{"formula": "4H-SiC", "sg": "P63mc, no. 186", "case": "Nb replacing Si, quasicubic silicon position in the 4H lattice, net charge -1, 2 unpaired e⁻, defect conc. 1 x 10^20 cm^-3, free-carrier scattering not included", "xc": "PBEsol (partly with r²SCAN force constants) + T-matrix and Boltzmann transport", "remark": "the same calculation in r2SCAN missed its lab check on dopants that give free carriers; the defect's scattering is probably a little low; leaves out scattering by the defect's spin or reorientation; rough, as its electronic state depends on the k-points; sensitive to a small gap between the defect's levels", "lattice thermal conductivity at 300 K (perpendicular to c) [W/(m K)]": 157, "lattice thermal conductivity at 300 K (along c) [W/(m K)]": 138}
{"formula": "clean (0001) surface of β-Si3N4", "case": "C atom (in C6H18N3Si; bonded to 3 H and N; C-N 1.49 Å) of reacted SiH(NMe2)3 (split into C6H18N3Si (on N and Si) and H (on N)), surface coverage 0.67 nm⁻²", "xc": "PBEsol ΔSCF on r²SCAN+rVV10 geometries", "remark": "its lab check passed, but had no case like this; the surface is metastable, as it has a lower form; other products may be lower", "core-level C 1s binding energy (from the vacuum level of the adsorbate-free surface, calibrated to one measured line) [eV]": 290.52}